{"formula": "monoclinic Cs2SnZn2Te4", "sg": "C2/m, monoclinic", "case": "(010) slab, d_slab = 9.0 Å", "xc": "N12-SX", "ionisation energy [eV]": 4.1}
{"formula": "SrGa2Al6", "sg": "P4/mmm", "xc": "r2SCAN+rVV10", "D(E) averaged from about 0.4 eV below to about 0.4 eV above EF [states/eV per atom]": 0.388}
{"formula": "monoclinic Pd2AsTe", "sg": "P2_1/c, monoclinic", "xc": "PET-MAD-S 1.6 (machine-learned potential)", "atomic volume [Å³/atom]": 20}
{"formula": "orthorhombic barium peroxide (BaO2)", "sg": "Cmce, orthorhombic", "case": "fluorine substituting for oxygen (site 1 of 2), 1 in every 16 substituted", "xc": "DFT (r2SCAN)", "substitution energy [eV]": -2.2}